Q: What does PBEsol give for As1 B3 Sb2 (Imm2, orthorhombic) (biaxial ε∥ = -0.75%, (001) plane)?
A: The conduction-band effective mass is 0.30 mₑ.

Q: What does PBEsol give for ordered Sn0.7Si0.3 (R3m, rhombohedral)?
A: The formation enthalpy is 0.11 eV per atom.

Q: What does PBEsol give for Co2 Ti1 (P63/mmc, hexagonal)?
A: The formation enthalpy is -0.32 eV per atom.

Task: estimate the PBE result for As1 B2 N1 (R3m, rhombohedral).
Answer: formation enthalpy 0.16 eV per atom

Task: estimate the PET-OMat-S (machine-learned potential) result for N2 Ta1 W1 (Pmm2, orthorhombic) (biaxial ε∥ = +3%, (010) plane).
Answer: V/N 11.1 Å³ per atom

Q: What does PBEsol give for K5 Na1 Se3 (P-62m, hexagonal) (fixed K5AgSe3 cell) (remark: doubtful)?
A: The hole effective mass (harmonic mean over directions) is 1.255 mₑ.

Q: What does PBE give for ordered Si0.5Ge0.5 (R-3m, rhombohedral)?
A: The stiffness matrix element C33 is 162.9 GPa and the stiffness matrix element C44 is 49.55 GPa.

Q: What does PET-OMat-S (machine-learned potential) give for CoAg3Cu2Sn6 (P-3m1) (+3% uniaxial strain along [11-20])?
A: The V/N is 21.3 Å³ per atom.